First-principles data

HSE06 predicts that Ir6ZnAl5 (Cmmm, No. 65) (remark: doubtful: it includes the strain energy of another functional's geometry) has a ΔE_f of -1.09 eV atom⁻¹. PBEsol predicts that Cd7SSe4Te2 (R-3m, No. 166) has a D(E) averaged from about 0.4 eV below to about 0.4 eV above E_F of 0.238 states/eV per atom. TM predicts that K3SF (Pm-3m, No. 221) has a 50th-percentile optical transition energy of 5.867 eV. rSCAN predicts that RuPd3Co2 (P3m1, No. 156) has a magnetization M of 0.36 μB/atom. r2SCAN predicts that Ga2TaBiO8 (Cmmm, No. 65) (at p = 6 GPa) has a Debye temperature (elastic) of 519.0 K. r2SCAN gives CaO6I2 (C2/c, No. 15) (remark: doubtful) a ΔE_f of -1.14 eV atom⁻¹. Experiment gives CaO6I2 (P21/c) a formation enthalpy of -1002.5 kJ/mol (single crystal, 298 K). r2SCAN predicts that A15 Cr3Pt (+0.75% equibiaxial strain in (111)) has an a-axis lattice constant of 4.637 Å, a volumetric mass density of 11.70 g/cm³, a mean nearest-neighbour (NN) spacing of 2.386 Å, a d_min(Pt–first shell) of 2.589 Å, a longest Pt–neighbour distance in the first coordination sphere of 2.595 Å and a (111) out-of-plane strain of -1.028 %. In experiments on unstrained Cr3Pt (A15, Pm-3n), a = 4.706 Å. SevenNet-0 (machine-learned potential) predicts that PtGeNiSi3 (Pm, No. 6) has a cell volume per atom of 15.7 Å3/atom. MACE-MPA-0 (machine-learned potential) predicts that MgSn4Se5 (I4/m, No. 87) has a ΔE_f of -0.57 eV atom⁻¹. MACE-MPA-0+D3(BJ) (machine-learned potential) predicts that ordered In0.75Ga0.25P0.25As0.75 (P3m1, No. 156) (+0.75% equibiaxial strain in (0001)) has a strain energy of 1.160 meV/atom and an avg. in-plane stress (+ = tension) of 0.919 GPa. rVV10 gives InGaMgO4 (R3m, No. 160) (remark: doubtful: it includes the strain energy of another functional's geometry) a ΔE_f of -2.17 eV atom⁻¹. PBEsol predicts that ordered Mg0.5Zn0.5SnSb2 (I-4, No. 82) has a cell volume per atom of 32.6 Å3/atom.